Calculated properties

With r2SCAN, we obtain for SrZnOSe in Pnma a mean Bader charge (Sr) of 1.56 e, a mean Bader charge (Zn) of 1.05 e, a mean Bader charge (O) of -1.37 e and a mean Bader charge (Se) of -1.24 e.

With r2SCAN, we obtain for La2Pd5Sn3 in Ibam a mean Bader charge (La) of 1.64 e, a mean Bader charge (Pd) of -0.78 e and a mean Bader charge (Sn) of 0.21 e.

Calculations on BiNbSe2 in R-3m with r2SCAN yield a mean Bader charge (Bi) of 0.30 e, a mean Bader charge (Nb) of 1.50 e and a mean Bader charge (Se) of -0.90 e.

Calculations on KBe2PH2 in Cmcm with r2SCAN yield a mean Bader charge (K) of 0.82 e, a mean Bader charge (Be) of 1.63 e, a mean Bader charge (P) of -2.33 e and a mean Bader charge (H) of -0.87 e.

With r2SCAN, we obtain for CaTi2O5 in Pbam a mean Bader charge (Ca) of 1.64 e, a mean Bader charge (Ti) of 2.32 e and a mean Bader charge (O) of -1.25 e.

Calculations on Ta2FePd9 in P4/mmm with r2SCAN yield a mean Bader charge (Ta) of 1.61 e, a mean Bader charge (Fe) of 0.73 e and a mean Bader charge (Pd) of -0.44 e.

Calculations on K3Ag in Fm-3m with r2SCAN yield a mean Bader charge (K) of 0.57 e and a mean Bader charge (Ag) of -1.71 e.

With r2SCAN+rVV10, we obtain for HgBe2In2Cl6 in P-1 a mean Bader charge (Hg) of 0.03 e, a mean Bader charge (Be) of 1.72 e, a mean Bader charge (In) of 0.78 e and a mean Bader charge (Cl) of -0.84 e.

With r2SCAN+U+rVV10, we obtain for Ta2VF12 in P-1 a mean Bader charge (Ta) of 3.28 e, a mean Bader charge (V) of 1.69 e and a mean Bader charge (F) of -0.69 e.

Calculations on CsGa(SeO4)2 in C2/m with r2SCAN yield a mean Bader charge (Cs) of 0.93 e, a mean Bader charge (Ga) of 2.12 e, a mean Bader charge (Se) of 3.01 e and a mean Bader charge (O) of -1.13 e.

With r2SCAN+rVV10, we obtain for BaAg2SnAs in I4mm a mean Bader charge (Ba) of 1.30 e, a mean Bader charge (Ag) of -0.19 e, a mean Bader charge (Sn) of -0.07 e and a mean Bader charge (As) of -0.84 e.

With r2SCAN, we obtain for RaVN2 in Cmce a mean Bader charge (Ra) of 1.46 e, a mean Bader charge (V) of 1.72 e and a mean Bader charge (N) of -1.59 e.

Calculations on Y6CoIr in Pmc21 with r2SCAN yield a mean Bader charge (Y) of 0.99 e, a mean Bader charge (Co) of -2.77 e and a mean Bader charge (Ir) of -3.19 e.

Calculations on AuIn8Sn2 in C2/m with r2SCAN yield a mean Bader charge (Au) of -0.92 e, a mean Bader charge (In) of 0.17 e and a mean Bader charge (Sn) of -0.23 e.

With r2SCAN, we obtain for Ti3Nb3Sn2 in R32 a mean Bader charge (Ti) of 0.98 e, a mean Bader charge (Nb) of -0.07 e and a mean Bader charge (Sn) of -1.35 e.

Calculations on La3Zn4Ga2 in C2/m with r2SCAN yield a mean Bader charge (La) of 1.41 e, a mean Bader charge (Zn) of -0.57 e and a mean Bader charge (Ga) of -0.97 e.

Calculations on Cu(BF4)F in C2/c with r2SCAN+U yield a mean Bader charge (Cu) of 1.50 e, a mean Bader charge (B) of 2.52 e and a mean Bader charge (F) of -0.81 e.

With r2SCAN+rVV10, we obtain for Ca2CdCl6 in C2/m a mean Bader charge (Ca) of 1.59 e, a mean Bader charge (Cd) of 1.22 e and a mean Bader charge (Cl) of -0.73 e.

With r2SCAN, we obtain for ZrTi2InB in P4/mmm a mean Bader charge (Zr) of 1.38 e, a mean Bader charge (Ti) of 1.25 e, a mean Bader charge (In) of -1.50 e and a mean Bader charge (B) of -2.37 e.

Calculations on ZnP in P-1 with r2SCAN yield a mean Bader charge (Zn) of 0.64 e and a mean Bader charge (P) of -0.64 e.

With r2SCAN+rVV10, we obtain for Ba3AsN in P63/mmc a mean Bader charge (Ba) of 1.23 e, a mean Bader charge (As) of -1.93 e and a mean Bader charge (N) of -1.77 e.

Calculations on MnPt3Se8 in R-3m with r2SCAN+rVV10 yield a mean Bader charge (Mn) of 1.15 e, a mean Bader charge (Pt) of 0.19 e and a mean Bader charge (Se) of -0.22 e.

With r2SCAN, we obtain for HfCuGa in P63mc a mean Bader charge (Hf) of 1.55 e, a mean Bader charge (Cu) of -0.84 e and a mean Bader charge (Ga) of -0.71 e.

Calculations on Mg2HfIr3 in Cmmm with r2SCAN yield a mean Bader charge (Mg) of 1.62 e, a mean Bader charge (Hf) of 1.81 e and a mean Bader charge (Ir) of -1.68 e.